1. SiO₂ on (11̄00)-oriented GaN, Ga atom (bonded to 3 N at 1.85 to 1.88 Å; 2.3 Å from the defect's centre; 1.0 Å into the GaN from the interface) at a Ga dangling bond (backed by three N) with added H (charge +2; 0.3 Å into the amorphous SiO2 from the interface) in a stack: r2SCAN ΔSCF on HSE06 geometries (remark: atoms' shifts narrowly missed their lab check; one small model of the interface; the passivant doesn't stay bonded at the defect; a bond of the stack has broken; the defect has rebonded away from its first site) Ga 2p core-level shift (CLS) referenced to the same atom in the defect-free cell 2.36 eV
2. Ga₂O₃ in the amorphous phase, Ga atom (with a share of the trapped electrons; neighbours O at 1.89, 1.90 and 1.91 Å; nearest metal Ga at 2.43 Å; 1.56 Å from the defect) at an O vacancy (charge 0; the missing O was bonded to 3 Ga; nearest metals Ga at 1.4 Å, Ga at 1.6 Å, Ga at 2.3 Å, Ga at 3.1 Å and Ga at 3.6 Å): LAK ΔSCF on r2SCAN geometries (remark: not checked against measurements; a learned potential made the glass) gallium 2p core-level binding energy minus its mean value in the film without defects -0.38 eV
3. amorphous phase of In-Ga-Zn-O with 1:2:1 cation stoichiometry, Ga atom (neighbours O at 1.84, 1.86, 1.94, 2.11 and 2.17 Å; nearest metal Ga at 2.87 Å; 3.05 Å from the defect) at an O vacancy (charge +2; the missing O was bonded to 1 In and 2 Ga; nearest metals In at 2.4 Å, Ga at 2.4 Å, Zn at 2.7 Å, Zn at 2.8 Å and Zn at 3.0 Å): HSE06 ΔSCF on r2SCAN geometries (remark: not checked against measurements; a learned potential made the glass; without the cell's charged background, about 0.2 eV higher per unit of positive charge) gallium 2p core-level binding energy minus its mean value in the film without defects 0.07 eV
4. In-Ga-O in the amorphous phase (In:Ga at. ratio 1:5), Ga atom (neighbours O at 1.83, 1.84 and 1.87 Å; H at 1.62 Å; nearest metal Ga at 3.08 Å; 1.62 Å from the defect) at interstitial H (charge -1; as H on metal; nearest metals Ga at 1.6 Å, In at 2.0 Å, In at 3.3 Å, Ga at 3.4 Å and Ga at 3.5 Å): HSE06 ΔSCF on r2SCAN geometries (remark: not checked against measurements; a learned potential made the glass; usually not the lowest form at this charge; without the cell's charged background, about 0.2 eV higher per unit of positive charge) gallium 2p core-level binding energy minus its mean value in the film without defects -0.21 eV
5. amorphous phase of In-Ga-Zn-O with 1:4:1 cation stoichiometry, Ga atom (with a share of the trapped electrons; neighbours O at 1.88, 1.93 and 2.01 Å; nearest metal Zn at 2.54 Å; 1.52 Å from the defect) at an O vacancy (charge 0; the missing O was bonded to 1 In, 2 Ga and 1 Zn; nearest metals Ga at 1.5 Å, Zn at 1.8 Å, In at 2.3 Å, Ga at 2.8 Å and Zn at 3.1 Å): HSE06 ΔSCF on r2SCAN geometries (remark: not checked against measurements; a learned potential made the glass) gallium 2p core-level binding energy minus its mean value in the film without defects -0.52 eV
6. Ga-Zn-O in the amorphous phase (Ga:Zn at. ratio 5:1), Ga atom (neighbours O at 1.84, 1.89, 1.89, 1.93 and 2.23 Å; nearest metal Ga at 2.86 Å; 3.77 Å from the defect) at an O vacancy (charge +2; the missing O was bonded to 3 Ga; nearest metals Ga at 2.1 Å, Ga at 2.6 Å, Ga at 2.7 Å, Ga at 2.9 Å and Ga at 3.8 Å): HSE06 ΔSCF on r2SCAN geometries (remark: not checked against measurements; a learned potential made the glass; includes a lasting rearrangement of the glass; without the cell's charged background, about 0.2 eV higher per unit of positive charge) gallium 2p core-level binding energy minus its mean value in the film without defects 0.09 eV
7. Ga-Zn-O in the amorphous phase (Ga:Zn at. ratio 1:1), Ga atom (with a share of the trapped electrons; neighbours O at 1.82, 1.87 and 1.99 Å; nearest metal Zn at 2.62 Å; 1.5 Å from the defect) at an O vacancy with one H 2.2 Å away (charge -1; as H on metal; the missing O was bonded to 1 Ga and 3 Zn; the metals nearest to the vacant site are Ga at 1.5 Å, Zn at 1.7 Å, Zn at 1.8 Å, Zn at 2.0 Å and Ga at 3.3 Å): LAK ΔSCF on r2SCAN geometries (remark: not checked against measurements; a learned potential made the glass; metals trap two of the electrons; without the cell's charged background, about 0.2 eV higher per unit of positive charge) gallium 2p core-level binding energy minus its mean value in the film without defects -0.53 eV
8. amorphous phase of In-Ga-Zn-O with 3:2:1 cation stoichiometry, Ga atom (with a share of the trapped electrons; neighbours O at 1.85, 1.94, 2.00 and 2.08 Å; nearest metal In at 2.89 Å; 1.77 Å from the defect) at an O vacancy (charge 0; the missing O was bonded to 2 In, 1 Ga and 1 Zn; nearest metals In at 1.7 Å, Ga at 1.8 Å, Zn at 2.2 Å, In at 2.4 Å and In at 3.4 Å): LAK ΔSCF on r2SCAN geometries (remark: not checked against measurements; a learned potential made the glass) gallium 2p core-level binding energy minus its mean value in the film without defects -0.38 eV